- SrTe2O7 (space group P2_12_12_1): DFT-HSE06 theoretical band gap 3.4 eV
- NH4InSeS (space group I2_12_12_1): G0W0 with spin-orbit coupling theoretical band gap 3.2 eV